Calculated properties

formula; space group; case; method; remark; result
gas-phase oxidative-addition TS for W(CO)5 + CH3CH2I → W(C2H5)I(CO)5; -; singlet reaction channel; ωB97X-D3(BJ); -; "imaginary frequency ν‡ (absolute value) 412 cm⁻¹; total Hirshfeld charge of the reactant 1 fragment -0.11 e"
amorphous InGaZnO4; -; "Ga atom (bonded to 5 O; 3.56 Å from the defect) at interstitial H (charge -1; as H on metal; nearest metals Zn at 1.6 Å, Zn at 1.7 Å, In at 3.2 Å, In at 3.2 Å and Ga at 3.3 Å)"; r2SCAN; "such values missed their lab check; a learned potential made the glass; usually not the lowest form at this charge"; "⁷¹Ga quadrupole coupling constant (C_Q) 13.8 MHz; asymmetry parameter of the nuclear quadrupole interaction 0.25"
S adsorbed on clean Al(111), coverage 3.6 nm⁻²; -; reaction 1/2 S2(g) → S(surface), 0.83 nm² surface cell; RPBE//r²SCAN+rVV10; r2SCAN+rVV10 missed its lab check; "average ΔE of reaction over the coverage range from zero to the present coverage -2.20 eV; mean ΔE_rxn from 1.2 nm⁻² up to this coverage -2.20 eV"
atomic O adsorbed on Ru(0001) precovered with 10.1 O per nm²; -; 1.59 nm² cell; rev-vdW-DF2; -; "net adsorbate charge (Bader partitioning of the electron density) -0.75 e; work function change upon adsorption, ΔΦ 0.05 eV; highest harmonic wavenumber of the adsorbate 584 cm⁻¹"
alpha-quartz SiO2; P3221; Mg on Si's site next to S on O's site, charge 0, atom: S with 1 O at 1.74 Å and 1 Si at 2.16 Å, part of the defect; HSE06 ΔSCF on r²SCAN geometries; such values missed their lab check, which had only other elements; S 2p core-level shift with respect to S_O in the 0 charge state 1.79 eV
a-InGaZnO (In:Ga:Zn = 10:1:1); -; "O atom (bonded to 3 In and 1 Zn; 3.93 Å from the defect) at an O vacancy (charge +2; the missing O was bonded to 4 In; nearest metals In at 2.2 Å, In at 2.5 Å, In at 2.6 Å, In at 2.6 Å and In at 3.7 Å)"; HSE06 on r²SCAN geometries; "such values missed their lab check; a learned potential made the glass"; ¹⁷O NMR quadrupolar coupling parameter C_Q 3.80 MHz
Si0.5Ge0.5(100)-(2×1), with one Cl on each dimer atom; -; reaction GeH4 → GeH3* + H*, 1.22 nm² cell; rev-vdW-DF2//r²SCAN+rVV10; "r2SCAN+rVV10 missed its lab check on barriers; one random arrangement of the alloy"; "activation energy E_a referenced to the adsorbed state 1.64 eV; apparent barrier (transition state vs. separated reactants) 1.51 eV"
reactant complex of the gas-phase silylation Ti(N(CH3)2)4 + SiH4 → Ti(N(CH3)2)3(SiH3) + HN(CH3)2; -; spin-zero state; PBE0-D3(BJ)//ωB97X-D3(BJ); not checked against measurements; H_rel (298 K, separated reactants as zero) -10.3 kJ/mol
a-TiO2 with a surface OH coverage of 4.1 per nm²; -; MoOF4 adsorbed, A = 1.46 nm², P = 10 Pa; transition-state theory on r²SCAN+rVV10; "not checked against measurements; one patch of a glass that a learned potential made"; log10 of the equilibrium fractional coverage by the intact molecule at 250 °C, ignoring reactions -0.7
gas-phase dissociative ionization e⁻ + IrCp(CO)(N2) → Ir(CO)(N2) + Cp⁺ + 2 e⁻; -; -; B2GP-PLYP-D3(BJ)//ωB97X-D3(BJ); not checked against measurements; 0 K thermochemical limit for the reaction 11.90 eV
I4/mmm Pt2Si(112) with one adsorbed N atom per cell; -; simulation cell covering 137 Å² of surface; r2SCAN; -; "avg. Pt-N bond length, deposit–substrate 2.06 Å; avg. Si-N bond length, deposit–substrate 1.70 Å"
As dangling bond (backed by two Ga and one As) near the interface of Al2O3 on As-terminated GaAs(001); -; 1.6 Å into the GaAs from interface 2, the lower As-terminated (001) face of GaAs against Al2O3, total charge 0, reaction: As-H → bare As + H in a nearby bond; HISS + transition-state theory with a kT/h prefactor; "one path at one site in one model; a route with other bond changes is lower; the bonds that change differ from those named; not checked against measurements"; "log10 k_f (k_f in s⁻¹, ZPE-corrected) at 125 °C -4.3; log10 k_f (k_f in s⁻¹, ZPE-corrected) at 400 °C 3.0; log10(k_reverse [s⁻¹]) at 125 °C, incl. ZPE -10.4; log10(k_reverse [s⁻¹]) at 400 °C, incl. ZPE -0.6"